Calculated properties

## BiRuO3 in #160
DFT (PBE) results
density of states within about 0.2 eV of the Fermi energy: 0.606 states/eV per atom

## TiNb4CN4 in #12, +1% uniaxial strain along [100]
DFT (PBEsol) results
density of states within about 0.2 eV of the Fermi energy: 0.417 states/eV per atom
strain energy per atom: 1.096 meV/atom
applied uniaxial stress (σ > 0 for tension): 3.361 GPa

## Sc2MnSiN4 in #187
SCAN results
density of states within about 0.2 eV of the Fermi energy: 0.106 states/eV per atom
spin polarization P close to the Fermi level: -19.45 %
largest local magnetic moment (spin contribution): 4.139 μB

## GeSi3C3Sn in #8, +2.25% biaxial strain in the (001) plane, other dimensions held
DFT (PBEsol) results
density of states within about 0.2 eV of the Fermi energy: 0.127 states/eV per atom
strain energy per atom: 14.04 meV/atom
average of the two in-plane principal stresses (tension taken as positive): 6.819 GPa